Computed values

With LAK, we obtain for Mg2TiVIr2Zn2 [P-4m2] (1 + 1 superlattice) a density of states N(E) averaged over approximately E_F ± 0.4 eV of 0.541 states/eV per atom.

With TM, we obtain for Ba2AgIrS4 [#12] (superlattice period 1 + 1) a density of states N(E) averaged over approximately E_F ± 0.4 eV of 0.781 states/eV per atom.

With vdW-DF-cx, we obtain for Cu2SnSb [#187] a density of states N(E) averaged over approximately E_F ± 0.4 eV of 0.374 states/eV per atom.

Calculations on ZrNbCN [Pmma] with r2SCAN meta-GGA yield a density of states N(E) averaged over approximately E_F ± 0.4 eV of 0.280 states/eV per atom.